First-principles data

formula  case  method  remark  C_Q (e²qQ/h) of ¹⁷O [MHz]
amorphous InGaZnO4  O atom (bonded to 1 In, 2 Ga and 1 Zn at 1.88 to 2.29 Å), defect-free, quenched sample 7  r2SCAN with semicore states  such values missed their lab check; a learned potential made the glass  -3.04